Calculated properties

indium gallium selenide (In3Ga5Se8) (space group #156), Pb_{Ga} center (site 4 of 5), 1 of 15 replaced; LDA; theoretical ε(lowest unoccupied) − ε(highest occupied): 0.000 eV
Hf3Zr2CN4 (space group #139); PBEsol; ΔEf: -1.74 eV atom⁻¹
BaPbCl4 (space group P4/mmm), (101) surface, 8.2 Å film; HSE06; average nearest-neighbor distance ⟨dNN⟩: 3.018 Å; distance between the top and bottom atomic planes of the slab: 6.269 Å; minimum interatomic distance: 2.899 Å
GeSi5C2 (11-20) surface (space group #156), t_film = 6.7 Å; PBEsol; electron work function: 4.67 eV
copper silicide (Cu5Si) (space group #8), Ge_{Si} center, 1 of 6 replaced; HSE06; DOS within ~0.4 eV of EF: 0.224 states/eV per atom
Ba6PtAs2 (space group C2/m); rMS-RPBEl (remark: doubtful: it includes the strain energy of another functional's geometry); ΔEf: -0.80 eV atom⁻¹
Fe2PtNi2 intermetallic (space group #99), Al_{Ni} center (site 1 of 4), Al doping level: 25%; TASK; DOS within ~0.4 eV of EF: 0.726 states/eV per atom; DOS spin polarization near EF: -55.05 %; total magnetic moment per cell: 13.94 μ_B; highest spin magnetic moment among all atomic sites: 3.172 μ_B
Rb2PdI2Br4 (space group I4/mmm), neutral Br vacancy, 36-atom cell; PBEsol; total magnetic moment per cell: 1 μ_B; highest spin magnetic moment among all atomic sites: 0.373 μ_B
TaMo3S4Se4, sheet; r2SCAN+SOC; DOS within ~0.4 eV of EF: 0.292 states/eV per atom
copper germanide (Cu7Ge) (space group #225), Ge_{Cu}⁰ center (next to 12 Cu), simulation box of 32 atoms; r²SCAN; DOS within ~0.4 eV of EF: 0.293 states/eV per atom
Rb5H3Cl2 (010) surface (space group #12), t_film = 8.7 Å; HSE06 (remark: doubtful: the cells may differ in a second way, such as a distortion that only some of them made, so their differences needn't come from the stated change); E_vac − E_CBM: 0.70 eV
L12 Ni3Ge; optB86b-vdW; DOS within ~0.4 eV of EF: 0.693 states/eV per atom
ZrSnS2Se2 (space group #8), atomically thin sheet, 2 layers thick; r2SCAN+D3(BJ) (remark: doubtful: the gap is so narrow that the bands may be crossed or inverted); theoretical band-gap energy: 0.12 eV
Sr2Cu2ScAlN2 (space group #74); PBEsol; volume per atom: 18.0 A^3/atom
calcium silver tantalum sulfide (CaAgTaS4) (space group #63), Sb_{Ca} center, 1 of 4 replaced; r²SCAN; ΔE_sub: 5.65 eV
pyrochlore-type La2Zr2O7, Gd_{La} center, 1 of 8 replaced; PBEsol; ΔE_sub: 0.22 eV
lanthanum cerium iron germanide (LaCe2Fe3Ge9) (space group #42); PBEsol; volume per atom: 17.9 A^3/atom
titanium niobium sulfide (TiNb3S6) (space group #182); HSE06; highest spin magnetic moment among all atomic sites: 0.850 μ_B
TiRhPtZn intermetallic (space group #119), (100) face, t_film = 4.0 Å; r2SCAN+SOC; surface formation energy: 2.18 J/m2
C15 TiCo2; AM05; DOS within ~0.4 eV of EF: 1.404 states/eV per atom
Sr2ScNbO6 (space group P21/c), (010) surface, 11.4 Å film; r²SCAN; E_vac − E_CBM: 2.74 eV
titanium tin platinum sulfide (TiSn2PtS8) (space group #164), Bi_{Sn} center, 1 of 6 replaced; MACE-MPA-0+D3(BJ) (machine-learned potential); ΔE_sub: 1.27 eV
InBN2 (110) surface (space group #122), t_film = 6.3 Å; HSE06; surface formation energy: 1.20 J/m2
PtNi2Cu5 intermetallic (space group #139), (100) face, t_film = 3.6 Å; HISS; theoretical band-gap energy: 0.00 eV